Simulation summary

Within GGA-PBEsol, Rb2LiAs [Cmcm, no. 63] (remark: doubtful) is found to have a hole effective mass (harmonic mean over directions) of 2.642 m_e.
Cd2BiSbO6 [R3, no. 146] was studied in r²SCAN, where its hole effective mass (harmonic mean over directions) equals 2.188 m_e, its VRH shear modulus G equals 43.07 GPa, its VRH-averaged elastic modulus E equals 115.9 GPa, its elastic modulus C11 equals 227.2 GPa, its elastic modulus C12 equals 134.6 GPa and its elastic modulus C13 equals 80.13 GPa.
Within r²SCAN, Li2ZnGeO4 [Pmn21] is found to have a hole effective mass (harmonic mean over directions) of 1.393 m_e.
LaGd2Al3F18 [Immm, no. 71] was studied in r²SCAN (remark: doubtful), where its hole effective mass (harmonic mean over directions) equals 4.907 m_e.
Within LDA, GeSSe [P2_1/c, no. 14] (remark: doubtful) is found to have a hole effective mass (harmonic mean over directions) of 1.893 m_e.
Sr3Ca3Ga4P8 [C2, no. 5] was studied in SCAN+rVV10, where its hole effective mass (harmonic mean over directions) equals 0.342 m_e.
Al8C2S5O3 [P1] was studied in r²SCAN (remark: doubtful), where its hole effective mass (harmonic mean over directions) equals 1.564 m_e.
Within HSE, Mg5S3Te2 [Immm, no. 71] is found to have a hole effective mass (harmonic mean over directions) of 0.372 m_e.
Ti2SnO6 [P-31m, no. 162] was studied in GGA-PBEsol, where its hole effective mass (harmonic mean over directions) equals 1.304 m_e, its VRH shear modulus G equals 111.5 GPa, its VRH-averaged elastic modulus E equals 284.2 GPa, its elastic modulus C11 equals 383.3 GPa and its elastic modulus C12 equals 150.4 GPa.
La3MnInS7 [P63] was studied in r²SCAN (remark: not the ground state), where its hole effective mass (harmonic mean over directions) equals 3.110 m_e, its VRH shear modulus G equals 28.12 GPa, its VRH-averaged elastic modulus E equals 71.86 GPa, its elastic modulus C11 equals 97.85 GPa, its elastic modulus C12 equals 31.47 GPa and its elastic modulus C13 equals 40.33 GPa.
Within rMS-RPBEl, TaPtAl [F-43m, no. 216] is found to have a hole effective mass (harmonic mean over directions) of 0.210 m_e.
Within LDA, Cs2Rb2OAt2 [I4/mmm] is found to have a hole effective mass (harmonic mean over directions) of 1.357 m_e.
Within TASK, SrPbZn2O2S2 [P3m1] (remark: doubtful) is found to have a hole effective mass (harmonic mean over directions) of 1.617 m_e.
Within GGA-PBEsol, CaIn2Te3S [C2, no. 5] is found to have a hole effective mass (harmonic mean over directions) of 0.485 m_e.
RbZnP [P-6m2, no. 187] was studied in r²SCAN+D3(BJ), where its hole effective mass (harmonic mean over directions) equals 0.261 m_e.
Within r²SCAN, Cu2Ga6As3PTe4 [Fmm2, no. 42] is found to have a hole effective mass (harmonic mean over directions) of 0.138 m_e and a ΔH_mix relative to CuGa3As2Te2 (P-4m2) and CuGa3P2Te2 (P-4m2) of 0.824 meV/atom.